First-principles data

Calculations on an In atom (bonded to 5 O at 2.03 to 2.18 Å) in low-density amorphous structure of InGaZnO₄ at 5.24 grams per cubic centimetre (melt-quench model no. 4, without defects) with HSE06 on r2SCAN geometries (remark: such values missed their lab check, which had only other elements; a learned potential made the glass) yield a C_Q(¹¹⁵In) of -180 MHz. With HSE06-D3(BJ)//r2SCAN+rVV10, we obtain for the reaction [C4H10O3P]H* + MoCl5 → [C4H10O3P]MoCl4* + HCl at a full inhibitor layer of butylphosphonic acid (bound by BuPO3H2 + OH* → PC4H10O3* + H2O; 3.3 per nm²) on amorphous HfO₂ with 6.7 OH/nm² (surface cell area 1.19 nm²) (remark: not checked against measurements; one patch of a glass that a learned potential made; the separated products may be too high) a reaction energy between isolated reactants and isolated products of 0.41 eV. With r²SCAN, we obtain for ML NbOCl₂ (structure type: NbOI₂) (nonpolar phase at the polar phase's lattice constants, under +2% biaxial strain) (remark: not checked against measurements) an E_rel (reference: polar structure) of 194.31 meV per 8-atom cell. With harmonic transition-state theory on RPBE//rev-vdW-DF2, we obtain for the reaction Ru(tmm)* + O* → Ru(CH2C(CH)CH2)* + OH* on Ru(0001) (tmm: trimethylenemethane) a log10 of the forward rate constant in site⁻¹ s⁻¹ at 200 °C and unit coverages of -1.7, a log10 of the forward rate constant in site⁻¹ s⁻¹ at 300 °C and unit coverages of 0.9, a log10 of the forward rate constant in site⁻¹ s⁻¹ at 400 °C and unit coverages of 2.7 and a lg(k_rev/s⁻¹) at 300 °C, site-normalised, unit coverages of 3.5. With r2SCAN+rVV10, we obtain for ZrO₂:(Ta,N) in the polar Pca2₁ phase, 12.5% cation-site Ta and 6.25% anion-site N (relaxed lattice parameters and positions (zero stress), one Zr₂₈Ta₄O₆₀N₄ SQS, no configurational averaging) a volume per cation of 33.58 Å^3 and a ⟨δ_polar⟩ of the anions from fluorite sites of 0.286 Å. With DD-r2SCAN, we obtain for silver on the magnesium site in magnesia (Fm3̄m) (most stable geometry for each charge state) (remark: not checked against measurements) a V_rel (q = 0) of 7.5 Å^3. Calculations on Au_Ta substitutional defect in amorphous TaN (averaged over the different sites) with r²SCAN (remark: not checked against measurements; a learned potential made the glass) yield an E_f of the substitutional defect relative to bulk Au and bulk Ta of 3.15 eV. Calculations on gaseous AsOF2 (name: difluorooxoarsenic) with ωB97X-D3(BJ) yield a zero point energy (ZPE) of 0.181 eV.